{"formula": "freestanding ZrO₂ membrane with (001) faces and 8 cation layers, derived from the polar oIII polymorph (Pca2_1)", "case": "spontaneous polarization along c, (1×2) supercell, 1 O²⁻/53 Å² shifted from the − face to the + face", "xc": "one-shot HSE06 on r2SCAN+rVV10 orbitals and geometries", "remark": "not checked against measurements; rough, as the bare film leaves this phase", "ΔE per added surface charge pair vs. the bare slab (ΔE < 0 is favorable) [eV]": 3.361}
{"formula": "freestanding Hf₀.₅Zr₀.₅O₂ membrane with (010) faces and 6 cation layers, derived from the polar oIII polymorph (Pca2_1)", "case": "c as the polar axis, Hf layers alternating with Zr layers, each surface carrying 3 adsorbed H₂O per 27 Å²", "xc": "LDA on r2SCAN+rVV10 geometries", "remark": "the same calculation in r2SCAN+rVV10 missed its lab check; the bare film is only metastable", "average adsorption energy E_ads per H₂O molecule, referenced to the clean slab (negative if favourable) [eV]": -1.697}